First-principles data

RbMo₃Se₃ [P6₃/m, no. 176] was studied in r2SCAN, where its calculated band-gap energy equals 0.06 eV. Within r2SCAN, HfNb2C3 [P-3m1] is found to have a calculated band-gap energy of 0.00 eV. La₂YGe₆ [Amm2, no. 38] was studied in r2SCAN, where its magnetic moment per atom equals 0.00 μB/atom. PbBiAuO₂ [Cmcm, no. 63] was studied in r²SCAN+rVV10, where its calculated band-gap energy equals 0.12 eV.